First-principles data

gas-phase negative-ion formation process SBr + e⁻ → Br + S⁻; ωB97M-V//ωB97X-D3(BJ) (remark: not checked against measurements); thermochemical threshold energy at 0 K 0.37 eV
gas-phase ion-pair formation e⁻ + InMeBr2 → InBr2⁻ + CH3⁺ + e⁻; ωB97M-V//ωB97X-D3(BJ) (remark: not checked against measurements); thermochemical threshold energy at 0 K 9.07 eV
gas-phase EI fragmentation pathway SiCl$_3$(OCH$_2$CF$_3$) + e⁻ → [SiCl$_3$]⁺ + OCH$_2$CF$_3$ + 2e⁻; B2GP-PLYP-D3(BJ)//ωB97X-D3(BJ) (remark: not checked against measurements); thermochemical threshold energy at 0 K 12.85 eV
gas-phase dissociative electron attachment e⁻ + MoCl4(NEtMe) → MoCl3(NEtMe) + Cl⁻; ωB97M-V//ωB97X-D3(BJ) (remark: not checked against measurements); thermochemical threshold energy at 0 K -1.38 eV
gas-phase electron-impact dissociative ionization BCl$_2$(NH$_2$) + e⁻ → Cl⁺ + BCl(NH$_2$) + 2e⁻; r2SCAN-D4//ωB97X-D3(BJ) (remark: not checked against measurements); thermochemical threshold energy at 0 K 18.06 eV
gas-phase electron-impact dissociative ionization MoSF$_3$ + e⁻ → S⁺ + MoF$_3$ + 2e⁻; CCSD(T)//ωB97X-D3(BJ) (remark: not checked against measurements; some of this molecule's thresholds have a large triples correction); thermochemical threshold energy at 0 K 14.11 eV
gas-phase dissociative electron attachment e⁻ + TaEtCl3 → TaCl3 + C2H5⁻; PBE0-D3(BJ)//ωB97X-D3(BJ) (remark: not checked against measurements; a ground state's spin is unsure); thermochemical threshold energy at 0 K 3.11 eV
WCl$_2$Br⁺ formation from gas-phase WCl$_3$Br (e⁻ + WCl$_3$Br → WCl$_2$Br⁺ + Cl + 2e⁻); B2GP-PLYP-D3(BJ)//ωB97X-D3(BJ) (remark: not checked against measurements; a ground state's spin is unsure); thermochemical threshold energy at 0 K 11.96 eV
the gas-phase dissociative electron attachment e⁻ + Ag(Me-amd) → Ag + Me-amd⁻, Me-amd: N,N'-dimethylacetamidinato; B2GP-PLYP-D3(BJ)//ωB97X-D3(BJ) (remark: not checked against measurements); thermochemical threshold energy at 0 K 0.25 eV
gas-phase dissociative ionization e⁻ + 1-C6H12 → CH2CHCH2CH2CH2⁺ (rearranged) + CH3 + 2 e⁻, parent molecule: 1-hexene; PBE0-D3(BJ)//ωB97X-D3(BJ); thermochemical threshold energy at 0 K 10.42 eV
Pt(CO)$_2$⁻ + NH$_3$ channel of dissociative attachment to Pt(CO)$_2$(NH$_3$) in the gas phase; r2SCAN-D4//ωB97X-D3(BJ) (remark: not checked against measurements); thermochemical threshold energy at 0 K -0.60 eV
gas-phase dissociative ionization e⁻ + PH2(iPr) → PH(iPr) + H⁺ + 2 e⁻; CCSD(T)//ωB97X-D3(BJ) (remark: not checked against measurements); thermochemical threshold energy at 0 K 17.04 eV
polar dissociation of an isolated Ta(SiCl$_3$)Cl$_4$ molecule by electron impact to isomerized Ta(SiCl$_3$)Cl$_3$⁺ and Cl⁻; ωB97M-V//ωB97X-D3(BJ) (remark: not checked against measurements); thermochemical threshold energy at 0 K 7.44 eV
gas-phase ion-pair formation e⁻ + Si(NMe2)2 → Si(NMe2)⁺ + NMe2⁻ + e⁻; B2GP-PLYP-D3(BJ)//ωB97X-D3(BJ) (remark: not checked against measurements); thermochemical threshold energy at 0 K 9.41 eV
gas-phase dissociative ionization e⁻ + ZnCl(OPh) → ZnCl⁺ + OPh + 2 e⁻; PBE0-D3(BJ)//ωB97X-D3(BJ) (remark: not checked against measurements); thermochemical threshold energy at 0 K 11.72 eV
gas-phase dissociative electron attachment e⁻ + BCpCl2 → BCl2 + Cp⁻; PBE0-D3(BJ)//ωB97X-D3(BJ) (remark: not checked against measurements); thermochemical threshold energy at 0 K 1.78 eV
Sn⁻ + SiH$_3$ channel in DEA to Sn(SiH$_3$) in the gas phase; r2SCAN-D4//ωB97X-D3(BJ) (remark: not checked against measurements); thermochemical threshold energy at 0 K 0.73 eV
the gas-phase dissociative ionization e⁻ + RuO2F2 → RuOF2 + O⁺ + 2 e⁻; B2GP-PLYP-D3(BJ)//ωB97X-D3(BJ) (remark: not checked against measurements); thermochemical threshold energy at 0 K 17.61 eV
gas-phase ion-pair dissociation e⁻ + AsO(OH)$_2$ → As(OH)$_2$⁺ + O⁻ + e⁻; B2GP-PLYP-D3(BJ)//ωB97X-D3(BJ) (remark: not checked against measurements); thermochemical threshold energy at 0 K 9.57 eV
gas-phase dissociative electron attachment e⁻ + TeMe(vinyl) → TeMe⁻ + C2H3; CCSD(T)//ωB97X-D3(BJ) (remark: not checked against measurements); thermochemical threshold energy at 0 K 0.95 eV
gas-phase electron-impact dissociative ionization BCl$_2$(PH$_3$) + e⁻ → Cl⁺ + BCl(PH$_3$) + 2e⁻; CCSD(T)//ωB97X-D3(BJ) (remark: not checked against measurements; a ground state's spin is unsure; a ligand is only loosely held, with no true bond); thermochemical threshold energy at 0 K 16.99 eV
BClBr⁺ formation from gas-phase BClBr$_2$ (e⁻ + BClBr$_2$ → BClBr⁺ + Br + 2e⁻); B2GP-PLYP-D3(BJ)//ωB97X-D3(BJ) (remark: not checked against measurements); thermochemical threshold energy at 0 K 11.38 eV
gas-phase dissociative electron attachment e⁻ + Ga(acac)2 → Ga(acac) + acac⁻, acac: acetylacetonato; r2SCAN-D4//ωB97X-D3(BJ) (remark: not checked against measurements); thermochemical threshold energy at 0 K -0.51 eV
gas-phase dissociative ionization e⁻ + B(allyl)Cl2 → BCl2 + allyl⁺ + 2 e⁻; r2SCAN-D4//ωB97X-D3(BJ) (remark: not checked against measurements); thermochemical threshold energy at 0 K 11.67 eV